Calculated properties

Compound & Symmetry & Functional & C$_{abs}$/V of a small sphere in water (400–700 nm) [μm²/μm³] & C$_{abs}$/V of a small sphere in water (700–1350 nm) [μm²/μm³] \\
\hline
GaPt$_3$Mg$_2$ & R$\bar{3}$m, rhombohedral & DFT-r2SCAN & 17 & 3.4 \\
In$_2$ZnAu & Amm2, orthorhombic & DFT-r2SCAN & 7.2 & 2.0 \\